* pristine AlN(10-10), ordered monolayer of the carboxylic acid C13H23F3O2 (R-COOH → RCOO* + H*, R = 12,12,12-trifluorododecyl, H* on a surface anion), packing density 3.24 molecules/nm², 1 per supercell: optB88-vdW on rev-vdW-DF2 geometries (remark: this kind of calculation missed its lab check; such changes were mostly too negative) WF shift vs. uncoated substrate (flat-band vacuum-level step) -0.65 eV
* bare W(110) surface, ordered monolayer of the thiol C11H25NS (R-SH → RS* + ½ H2, R = 11-aminoundecyl), packing density 4.72 molecules/nm², 1 per supercell: optB88-vdW on rev-vdW-DF2 geometries (remark: this kind of calculation missed its lab check; such changes were mostly too negative; noisy by about 0.05 eV) coating-induced work function change -3.00 eV